crystal	space group	functional	remark	alloy formation enthalpy from the P-43m parent compounds Cd<sub>3</sub>ZnO<sub>4</sub> and Cu<sub>3</sub>ZnO<sub>4</sub> [meV per atom]
CdCu2ZnO4	P-42m	PBEsol+SOC	doubtful: the cell and its end members may not have kept one structure	18.71